According to HSE06 ΔSCF on r2SCAN geometries, an O atom (neighbours Ga at 1.92 Å (which has 5 O), Zn at 1.95 Å (4 O), Zn at 2.02 Å (4 O), Zn at 2.15 Å (5 O)) in amorphous Ga-Zn oxide (Ga:Zn = 1:5) (defect-free, quenched sample 1) (remark: not checked against measurements; a learned potential made the glass) has a core-level O 1s binding-energy shift (relative to its element's mean in the defect-free film) of 0.13 eV.
At the PBEsol ΔSCF on r2SCAN+rVV10 geometries level, an O atom (in Cl3H2HfO3Si; bonded to Si and Hf) of the adsorbed product of the step Hf-O-H* + SiCl4 → Hf-O-SiCl3* + HCl (earlier: HfCl4 binds at O-H and loses Cl as HCl, then H2O replaces the grafted group's Cl with OH, releasing HCl (three times)) on (101) surface of α-cristobalite SiO2 with a single-silanol density of 4.9 nm⁻² (surface coverage 0.61 nm⁻²) (remark: not checked against measurements; the product may have lower forms) shows a core-level O 1s binding-energy shift (relative to O bonded to 2 H in gaseous H2O) of -2.54 eV.
At the HSE06 ΔSCF on r2SCAN geometries level, an O atom (neighbours Ga at 1.85 Å (which has 4 O), In at 2.07 Å (4 O), In at 2.16 Å (5 O); 2.84 Å from the defect) at an O vacancy (charge +2; the missing O was bonded to 1 In, 1 Ga and 1 Zn; nearest metals Ga at 1.8 Å, Zn at 1.8 Å, In at 2.2 Å, Zn at 2.8 Å and Zn at 3.3 Å) in low-density amorphous structure of InGaZnO4 at 5.53 grams per cubic centimetre (remark: not checked against measurements; a learned potential made the glass; without the cell's charged background, about 0.2 eV higher per unit of positive charge) shows a core-level O 1s binding-energy shift (relative to its element's mean in the defect-free film) of 0.02 eV.
At the HSE06 ΔSCF on r2SCAN geometries level, an O atom (neighbours Ga at 1.84 Å (which has 4 O), Zn at 1.89 Å (3 O), In at 2.06 Å (5 O); 2.56 Å from the defect) at an O vacancy (charge +2; the missing O was bonded to 1 In and 3 Zn; nearest metals Zn at 2.2 Å, In at 2.4 Å, Zn at 2.8 Å, Ga at 3.0 Å and Zn at 3.0 Å) in amorphous In-Ga-Zn oxide (In:Ga:Zn = 1:3:6) (remark: not checked against measurements; a learned potential made the glass; without the cell's charged background, about 0.2 eV higher per unit of positive charge) shows a core-level O 1s binding-energy shift (relative to its element's mean in the defect-free film) of 0.32 eV.
At the HSE06 ΔSCF level, an O atom (bonded to 1 Al at 1.88 Å and 2 Zr at 2.05 to 2.14 Å; 2.8 Å from the defect's centre; 1.7 Å into the amorphous ZrO2 from the interface) at an O vacancy (charge +2; 3.1 Å into the amorphous ZrO2 from the interface) in a stack of amorphous ZrO2 on an amorphous Al2O3 substrate (remark: atoms' shifts narrowly missed their lab check; one small model of the interface; includes a wider rearrangement of the stack) shows a core-level O 1s binding-energy shift (relative to the mean line inside the amorphous ZrO2 without the defect) of 1.24 eV.
At the r2SCAN ΔSCF on HSE06 geometries level, an O atom (bonded to 1 H at 1.00 Å, 1 Sn at 1.97 Å and 1 Zn at 2.03 Å; bonded to the added H and Sn; 0.6 Å into the amorphous InGaZnO4 from the interface) at Sn on Ga's site with added H (charge +2; 0.5 Å into the amorphous InGaZnO4 from the interface) in a stack of amorphous Al2O3 on amorphous InGaZnO4 (remark: atoms' shifts narrowly missed their lab check; one small model of the interface; includes a wider rearrangement of the stack; atoms move off their sites) shows a core-level O 1s binding-energy shift (relative to the same atom without the defect) of 1.34 eV.
At the HSE06 ΔSCF on r2SCAN geometries level, an O atom (neighbours Zn at 2.08 Å (which has 4 O), In at 2.11 Å (5 O), In at 2.23 Å (6 O), In at 2.25 Å (5 O)) in amorphous oxide of In and Zn in the atomic ratio 1:1 (defect-free quenched configuration #2) (remark: not checked against measurements; a learned potential made the glass) shows a core-level O 1s binding-energy shift (relative to its element's mean in the defect-free film) of 0.40 eV.
At the r2SCAN ΔSCF level, an O atom (of a hydroxyl; neighbours Zn at 1.99 Å (which has 4 O), Ga at 2.05 Å (5 O), In at 2.24 Å (4 O); H at 0.977 Å; 0.98 Å from the defect) at interstitial H (charge -1; as a hydroxyl; nearest metals Ga at 2.3 Å, In at 2.4 Å, In at 2.4 Å, Zn at 2.5 Å and Ga at 2.5 Å) in amorphous phase of In-Ga-Zn-O with 2:2:1 cation stoichiometry (remark: a learned potential made the glass; it may ionize in a larger cell; metals trap two of the electrons, and in HSE06 such forms are almost never as stable as charge +1; without the cell's charged background, about 0.2 eV higher per unit of positive charge) shows a core-level O 1s binding-energy shift (relative to its element's mean in the defect-free film) of 0.98 eV.